DFT results

Within r²SCAN, Ga8As7N in F-43m (at 600 K) is found to have a median free path (heat carriers) of 65 nm, a median speed (heat carriers) of 2.5 km/s and a median lifetime (heat carriers) of 27 ps.